HSE06 on r²SCAN+rVV10 geometries run on polar orthorhombic Hf₀.₅Zr₀.₅O₂ (space group 29) with a cation-site Si fraction of 3.12%, stress-free, one quasi-random Zr16Hf15SiO64 cell, lowest unconstrained path found for polarization reversal in 32 formula units finished: calculated band gap (at the transition state) = 5.84 eV
ωB97M-V//ωB97X-D3(BJ) run on gas-phase dissociation AuMe3⁺ → AuMe2 + CH3⁺ (remark: not checked against measurements) finished: dissociation energy at 0 K = 3.31 eV
r²SCAN ΔSCF on r²SCAN+rVV10 geometries run on adsorbate-free Ir (111) facet, C atom (bonded to H, 2 C and Pt) of intact adsorbed Pt(MeCp)Me3, coverage 0.98 per nm² (remark: its lab check passed, but had no case like this) finished: core-level C 1s binding energy (from the Fermi level, calibrated to one measured line) = 284.00 eV
PBEsol on rescaled r²SCAN geometries run on cubic elemental tantalum [Im3̄m, cubic], free-standing [111] NW (diameter 0.49 nm), 3 atoms per repeat (remark: functionals differ widely on its moments) finished: largest atomic magnetic moment = 0.07 μB, lowest atomic magnetic moment (negative if opposed to the largest) = 0.02 μB, net sum of the atomic magnetic moments (per 3-atom cell) = 0.11 μB
LC-ωPBE-D3(BJ)/SMD//B3LYP-D4 run on aqueous cleavage of the Si-O bond of Si(OH)3-OCH3 (a cluster model of deposited SiO2) by acid hydrolysis with H3O⁺, 3 further explicit waters, etchant at 1 mol/L, associative path (remark: this method missed its lab check; the change with temperature is unreliable; probably too high, as the hydronium must stay beside the bond) finished: log10 of the Eyring rate per bond in s⁻¹ (80 °C, 1 mol/L of etchant) = 0.8, log10 of the Eyring rate per bond in s⁻¹ (160 °C, 1 mol/L of etchant) = 1.1
LC-ωPBE-D3(BJ)/SMD//B3LYP-D4 with no outer waters run on aqueous conversion of [FeF(OH)(H2O)4] (octahedral, quintet) to [FeF(OH)(H2O)2] (tetrahedral, quintet), balanced by liquid water (remark: not checked against measurements) finished: standard Gibbs energy change at 25 °C = -12.6 kJ/mol
ωB97M-V//ωB97X-D3(BJ) run on gas-phase DEA channel Au(CO) + e⁻ → Au⁻ + CO (remark: not checked against measurements) finished: thermochemical threshold energy at 0 K = -1.43 eV
r²SCAN+rVV10 + transition-state theory with a kT/h prefactor run on N-Ga2Al dangling bond near the polar Al₀.₂₅Ga₀.₇₅N/Si₃N₄ interfaces, 1.0 Å into the Al0.25Ga0.75N from interface 2, the N face, (000-1), of Al0.25Ga0.75N against Si3N4, total charge 0, reaction: N-H + H′2 → N-H′ + HH′ (remark: one path at one site in one model; an end point may not be fully relaxed; more than one step, with one saddle converged; not checked against measurements) finished: log10 of the zero-point-corrected forward rate per second (at 125 °C) = -6.8, log10 of the zero-point-corrected forward rate per second (at 400 °C) = 1.5